Within rev-vdW-DF2//r2SCAN+rVV10, the reaction Hf(NEtMe)4 → C12H31HfN4* + H* (by C-H scission; Hf(NEtMe)4 = tetrakis(ethylmethylamido)hafnium) at a full inhibitor layer of trimethoxy(propyl)silane (bound by Si(nPr)(OMe)3 → SiC5H13O2* + CH2O* + ½ H2; 2.0 per nm²), less one molecule per cell, on bare W(110) (1.48 nm² cell) (remark: not checked against measurements; an unconfirmed saddle; the reference layer relaxed to a lower form) is found to have a transition-state energy relative to the separated reactants of -0.55 eV, an activation energy Ea referenced to the adsorbed state of 0.62 eV and an inhibitor-induced shift in transition-state energy (inhibited minus uninhibited surface, each at its best site) of 2.27 eV.
Within HSE06, an As interstitial (As_i) in ordered Ge0.25Si0.75 (space group #115) (an ordered alloy) (remark: a lower state may be missing; a charge may not be stable; this method missed its lab check) is found to have a trap level Et − Ev (+/0) of 0.47 eV, a trap depth Ec − Et (+/0) of 0.46 eV, a trap level Et − Ev (0/−) of 0.59 eV and a trap depth Ec − Et (0/−) of 0.33 eV.
The O–vacancy complex (O_C–V_Si) in β-SiC (3C polytype, charge +1, spin 3/2, about C3v symmetry, nucleus: Si with 4 C at 1.88 to 1.89 Å, 4.61 Å from the atom with the most spin, mean of 6 alike) was studied in HSE06 (remark: a state with opposed spins is lower; not HSE06's ground state; the isotropic part lacks core polarization), where its smallest-magnitude principal value of the ²⁹Si hyperfine tensor equals -1.70 MHz, its intermediate-magnitude principal value of the ²⁹Si hyperfine tensor equals -1.76 MHz and its silicon-29 hyperfine interaction along the principal axis of strongest coupling equals -3.05 MHz.
Within rev-vdW-DF2//r2SCAN+rVV10, the reaction S(surface) + 1/2 Cl2(g) → Cl(surface) + 1/2 S2(g) on monolayer MoS2 with 1.4 S per nm² replaced by Cl (1.40 nm² cell) (remark: not checked against measurements) is found to have a cumulative average reaction energy up to this coverage, starting from zero of 1.72 eV.